Simulation summary

Y2ScAlO6 (R-3), Pb substituting for Sc, 1 in 4 by DFT (PBEsol) → net spin moment of the cell 1 μB, largest spin moment on one atom 0.154 μB
Ga$_2$Se$_5$ (I4/m, #87), Sn$_{\mathrm{Ga}}$, 1/8 substitution by DFT (PBEsol) (remark: doubtful: the moment doesn't fit the electron count, so bands are partly filled on this k-mesh) → net spin moment of the cell 0.546 μB, largest spin moment on one atom 0.073 μB
V$_3$S$_5$ (P1, #1), Va$_{\mathrm{S}}$ (q = 0) (site 2 of 10), 32 atoms per supercell by r2SCAN meta-GGA (remark: doubtful) → net spin moment of the cell 8.003 μB, largest spin moment on one atom 2.114 μB
Al$_7$GaP$_4$As$_4$ (P1, #1), Vac$_{\mathrm{P}}$ (q = 0) (site 4 of 4), 32 atoms per supercell by Hartree-Fock (remark: doubtful: a missing or small moment may come from starting with too little spin, or none) → net spin moment of the cell 0.000 μB, largest spin moment on one atom 0.000 μB
Pb$_6$S$_5$Se (P$\bar{3}$m1, #164), N$_{\mathrm{S}}$ (site 2 of 3), 1/15 substitution by AM05 (remark: doubtful) → net spin moment of the cell 0.007 μB, largest spin moment on one atom 0.001 μB
C54 Al$_2$Ru, Te$_{\mathrm{Al}}$, 1/32 substitution by DFT (PBEsol) (remark: doubtful: the moment doesn't fit the electron count, so bands are partly filled on this k-mesh) → net spin moment of the cell 0.651 μB, largest spin moment on one atom 0.089 μB
Bi$_2$ScS$_4$Br (C2/m, #12), S$_{\mathrm{Bi}}$ (q = 0), 48 atoms per supercell by DFT (PBEsol) (remark: doubtful: it relaxed to a cell whose proportions differ from the given one's by over 8%) → net spin moment of the cell 1 μB, largest spin moment on one atom 0.212 μB
Zn$_5$MgO$_6$ (Pm, #6), Ag$_{\mathrm{Zn}}$ (site 3 of 5), 1/10 substitution by HSE06 hybrid DFT → net spin moment of the cell 1 μB, largest spin moment on one atom 0.311 μB
Li$_3$SbS$_4$ (I$\bar{4}$2m, #121), W$_{\mathrm{Sb}}$, 1/8 substitution by DFT-LDA (remark: doubtful: the moment doesn't fit the electron count, so bands are partly filled on this k-mesh) → net spin moment of the cell 0.769 μB, largest spin moment on one atom 0.445 μB
MgNi2SbO6 (R3), Pd substituting for Ni (site 2 of 2), 1 in 8 by HISS → net spin moment of the cell 12 μB, largest spin moment on one atom 1.680 μB
Rb$_2$GeAs$_2$ (Ibam, #72), Vac$_{\mathrm{As}}$ (q = 0), 30 atoms per supercell by DFT (PBEsol) → net spin moment of the cell 1 μB, largest spin moment on one atom 0.120 μB
CdAg$_3$KC$_6$N$_6$ (P312, #149), Vac$_{\mathrm{C}}$ (q = 0), 34 atoms per supercell by DFT-LDA → net spin moment of the cell 2.001 μB, largest spin moment on one atom 1.182 μB
perovskite ZnGeO$_3$ (Pnma, #62), Si$_{\mathrm{Zn}}$, 1/8 substitution by PBEsol+D3(BJ) (remark: doubtful: the moment doesn't fit the electron count, so bands are partly filled on this k-mesh) → net spin moment of the cell 0.667 μB, largest spin moment on one atom 0.479 μB
Ca$_4$Sb$_2$S (I$\bar{4}$2d, #122), Te$_{\mathrm{Sb}}$, 1/8 substitution by vdW-DF (remark: doubtful) → net spin moment of the cell 0.000 μB, largest spin moment on one atom 0.000 μB
CaC2-type BaO$_2$, Si$_{\mathrm{O}}$, 1/16 substitution by optB88-vdW → net spin moment of the cell 2 μB, largest spin moment on one atom 1.123 μB
ZnCdMg$_2$Se$_4$ (I$\bar{4}$2m, #121), As$_{\mathrm{Se}}$, 1/16 substitution by r2SCAN meta-GGA (remark: doubtful) → net spin moment of the cell 0.333 μB, largest spin moment on one atom 0.116 μB